Simulation summary

Calculations on Al₇PSb₆ (space group I4̄m2) with GGA-PBEsol yield a hole mass (harmonic mean over directions) of 0.193 m_e, a shear modulus (Hill average) of 30.41 GPa, a Young's modulus (Hill average) of 77.51 GPa, an elastic constant C11 of 104.1 GPa and an elastic constant C12 of 25.54 GPa.

Calculations on YBa₂SbO₆ (space group R3̄) with PBEsol0 yield a computed smallest direct gap of 6.433 eV.